Calculations on gaseous Te(SH) (name: (sulfanyl)tellurium) with r2SCAN-D4//ωB97X-D3(BJ) (remark: not checked against measurements; a ground state's spin is unsure) yield an adiabatic ionization energy (AIE) of 8.47 eV.
Calculations on S impurity at the Σ5 (310)[001] symmetric tilt grain boundary in face-centered cubic Ir (substitutional at an Ir site 0.3 Å from the GB plane, one solute per 0.94 nm²) with DFT (r2SCAN) (remark: this method missed its lab check) yield an E$_{seg}$ relative to a substitutional site in bulk Ir (negative if bound) of -1.57 eV.
With r2SCAN+rVV10, we obtain for Zn on V(100) in pseudomorphic registry (1 monolayer) (remark: the slab's magnetism may be an artefact) a Φ of 4.30 eV, a shortest bond from the contact layer to a substrate V atom of 2.64 Å, an average Bader charge of the first-layer atoms of -0.35 e and a top-layer spin magnetic moment per atom (Hirshfeld, absolute value) of 0.09 Bohr magnetons.
Calculations on the reaction Si-H + H2O → Si-OH + H2 of one molecule with one Si-H bond in a-SiCN:H with 39 at.% H (modeled as Si$_{36}$N$_{22}$C$_{28}$H$_{54}$) (attack at Si bearing 1 H, 2 N and 1 C, leaving H attached to 1 Si, at one 1.49 Å bond selected for a low-energy TS) with transition-state theory on r2SCAN+rVV10 (remark: not checked against measurements; the glass is a bond-switching model; other bonds change too; may be several orders of magnitude too high; rough, as the saddle's unstable mode wasn't resolved; no tunnelling or back reaction) yield a common logarithm of the rate constant in s⁻¹ at T = 25 °C, given a molecule neighboring the bond of -13.5 and a log10 of the reaction rate per bond in s⁻¹ at 25 °C, in equilibrium with the gas at 1 bar of -13.5.
With DD-r2SCAN, we obtain for F$_{i}$ in wurtzite gallium nitride (total spin moment of 0 μB in the +1 charge state and 1 μB in the 0 charge state) (remark: one charge is never the lowest (negative U); one vibration describes it poorly; from an extrapolated curve; such barriers missed their lab check, and real ones can be far lower) a classical e⁻ capture barrier (CCD curve crossing, q$_{initial}$ = +1) of 0.04 eV.
With PBEsol ΔSCF on r2SCAN+rVV10 geometries, we obtain for a Ge atom (bonded to 4 Cl, and to N of the surface) of intact adsorbed GeCl4 on β-Si$_{3}$N$_{4}$ (0001) with surface densities of 6.0 nm⁻² for NH$_{2}$ and 6.0 nm⁻² for NH (surface coverage 0.67 nm⁻²) (remark: not checked against measurements; a 3p hole stands in for the 3d one; a bond of the surface opens) a Ge 3d5/2 BE shift from Ge with 4 bonded Cl neighbors in GeCl$_{4}$ vapor of -3.98 eV.
Calculations on a cluster of 5 Co atoms on a single layer of 1T-PtSe$_{2}$ (most stable configuration found, no reaction with the surface) with r2SCAN+rVV10 (remark: this method missed its lab check; rests on an intact structure that is metastable against reacting with the surface; the flat form isn't level; the reference is hcp Co, though this method puts fcc lower) yield a per-atom energy with the bulk metal as zero of 1.99 eV.
Calculations on Cl interstitial defect in amorphous InGaZnO$_{4}$, cooling rate = 3 K/ps (where the charge -1 state is a chloride ion with Cl bound to one Zn at 2.33 Å and one Ga at 2.35 Å, Fermi energy at the conduction band edge, relative to half a Cl$_{2}$ molecule) with HISS (remark: a learned potential made the glass; not checked against measurements; one site in one model) yield a formation energy of the defect in the -1 charge state of -0.90 eV.